MoScO3 (space group Pnma) by r2SCAN → formation energy from the elements -2.7 eV atom⁻¹